crystal  symmetry  case  theory  remark  calculated band-gap energy [eV]  measured
YNi2Zn4  I4/mmm  (100) surface, 9.5 Å film  HSE  -  0.00  -
Mn2Pd3  I4/mmm  (001) surface, 15.5 Å film  r²SCAN  not the ground state  0.00  -
MgNbCo2  P4/mmm  (110) surface, 4.3 Å film  r²SCAN  -  0.00  -
AgZn2AlSe4  I-42m  (100) surface, 5.8 Å film  HISS  -  2.61  -
MgLa2Co2  Immm  -  r²SCAN+rVV10  -  0.00  -
RhPt2  -  thin film exposing the (001) face, about 12 Å thick, with Ir for the outermost Pt  GGA-PBEsol  -  0.00  -
MgCN2  I-42d  (110) surface, 12.6 Å film  HSE  doubtful: the cells may differ in a second way, such as a distortion that only some of them made, so their differences needn't come from the stated change  5.35  -
Sb4As2TeS3  Cm  -  LDA  doubtful: the gap is so narrow that the bands may be crossed or inverted  0.06  -
Sc4AsTe3  I4/mmm  (100) surface, 14.2 Å film  HSE  -  0.00  -
L21 ZrPd2In  -  (110) surface, 9.2 Å film  HSE  -  0.00  bulk ZrPd2In (Heusler, Fm-3m): band gap = 0 eV (a metal, no gap)
CaCd3Zn2N2As2  Pm  -  HSE  -  0.00  -
RuGa2  Fddd  (001) surface, 8.7 Å film  HSEsol  -  0.00  bulk RuGa2 (Fddd): band gap = 0.42 eV (thermal gap)
CaSn2Se3  C2/m  (010) surface, 19.0 Å film  HISS  -  0.82  -
TiTaZnC  R3m  -  HSE  -  0.00  -
Y3IrAu2In3  P-62m  -  r²SCAN  -  0.00  -
TiNbAl2  P4/mmm  -  HSE  -  0.00  -
Hf4SnS10  C2/m  two-dimensional (2D) nanosheet, 2 layers  MS1  -  1.41  -
K2CdSbH  P21/m  -  HSEsol  -  1.44  -
Ni5Ge  -  thin film exposing the (100) face, about 11 Å thick, with Pt for the outermost Ni  HISS  -  0.00  -
RhAs  -  (100) film, about 11 Å thick, with Sb for the outermost As  HSE  -  0.00  -
Mg2Pd3Zn  P4/mmm  (101) surface, 11.4 Å film  GGA-PBEsol  -  0.00  -
PtAg3  I4/mmm  (100) surface, 6.1 Å film  HSE12s+SOC  -  0.00  -
ErTiGe  -  thin film exposing the (001) face, about 8 Å thick, with Y for the outermost Er  PBEsol+U+SOC  -  0.00  -
SrCa2NSb  P4/mmm  -  vdW-DF2  -  0.31  -